Computed values

- CrZrTi (Imma): MACE-MPA-0 (machine-learned potential) bulk modulus 124 GPa
- ordered InP$_{0.25}$As$_{0.5}$Sb$_{0.25}$ (P$\bar{4}$m2): MACE-MPA-0 (machine-learned potential) bulk modulus 52 GPa
- ZrSn2Se6 (P-3m1): r²SCAN+D3(BJ) bulk modulus 33 GPa
- BiCuSr (P4/nmm): PBEsol bulk modulus 44 GPa